[DFT-r2SCAN] AlB2-type hafnium diboride (space group P6/mmm), (11-20) surface, 7.8 Å film: density of states N(E) averaged over approximately E_F ± 0.2 eV = 0.399 states/eV per atom